Computed values

crystal  space group  system  theory  remark  E_vac − E_CBM [eV]
Al₂SeS  R3m, No. 160  two-dimensional structure, layer count 4  PBEsol+D3  doubtful  4.18